Calculated properties

At the revTPSS level, Sn substituting for Zr (Sn<sub>Zr</sub>) (3-fold site) in trigonal MoZrCN (No. 143) (1 in 9) (remark: doubtful: it includes the strain energy of another functional's geometry) shows a substitution energy E<sub>sub</sub> of 2.76 eV.
At the hybrid DFT (HSE06) level, Se substituting for As (Se<sub>As</sub>) (site 2 of 2) in monoclinic Ba<sub>2</sub>GeAs<sub>2</sub> (No. 14) (1 in 16) (remark: doubtful: it includes the strain energy of another functional's geometry) shows a substitution energy E<sub>sub</sub> of -0.74 eV.